Computed values

At the r²SCAN level, W2Ir3Co3 [P-6m2, no. 187] shows a near-Fermi-level density of states (DOS, window half-width ≈ 0.4 eV) of 0.538 states/eV per atom, a spin polarization around the Fermi energy of -7.49 % and a largest local spin magnetic moment μ_spin of 1.393 Bohr magnetons. At the LDA level, a neutral P-on-Si antisite (site 1 of 2) in PdSi3P4 [I-42m] (32-atom cell) shows a theoretical largest eigenvalue gap in the neighborhood of the Fermi level of 0.274 eV and a theoretical HOMO-LUMO energy gap ΔEHL of 0.000 eV.